Calculated properties

Calculations on CuScS2 in P3m1 (at 300 K) with r2SCAN yield a percentage ratio of third-order to harmonic forces under classical thermal sampling of 21, a Γ_4ph as a percentage of Γ_total for heat-carrying phonons of 11 and a wave-like tunneling share of κ_L in percent of 4.
With r2SCAN, we obtain for Ti3Rh5 in Pbam (at 300 K) a percentage ratio of third-order to harmonic forces under classical thermal sampling of 14, a Γ_4ph as a percentage of Γ_total for heat-carrying phonons of 6 and a wave-like tunneling share of κ_L in percent of 6.
With r2SCAN+rVV10, we obtain for cubic Ag₃Se₄Ta in No. 215 (at 300 K) a percentage ratio of third-order to harmonic forces under classical thermal sampling of 20, a Γ_4ph as a percentage of Γ_total for heat-carrying phonons of 40 and a wave-like tunneling share of κ_L in percent of 4.
With r2SCAN, we obtain for cubic Bi₄O₁₂Si₃ in No. 220 (at 300 K) a percentage ratio of third-order to harmonic forces under classical thermal sampling of 13, a Γ_4ph as a percentage of Γ_total for heat-carrying phonons of 10 and a wave-like tunneling share of κ_L in percent of 17.
Calculations on orthorhombic Al₆Fe in No. 63 (at 600 K) with r2SCAN yield a percentage ratio of third-order to harmonic forces under classical thermal sampling of 23, a Γ_4ph as a percentage of Γ_total for heat-carrying phonons of 16 and a wave-like tunneling share of κ_L in percent of 27.
With r2SCAN, we obtain for CuInMo2O8 in C2/c (at 300 K) a percentage ratio of third-order to harmonic forces under classical thermal sampling of 15, a Γ_4ph as a percentage of Γ_total for heat-carrying phonons of 11 and a wave-like tunneling share of κ_L in percent of 15.
Calculations on ZnCo(PO4)(OH) in P-1 (at 300 K) with r2SCAN+U yield a percentage ratio of third-order to harmonic forces under classical thermal sampling of 15, a Γ_4ph as a percentage of Γ_total for heat-carrying phonons of 18 and a wave-like tunneling share of κ_L in percent of 8.
With r2SCAN+U, we obtain for monoclinic MnNa₂O₄Si in No. 7 (at 600 K) a percentage ratio of third-order to harmonic forces under classical thermal sampling of 24, a Γ_4ph as a percentage of Γ_total for heat-carrying phonons of 20 and a wave-like tunneling share of κ_L in percent of 24.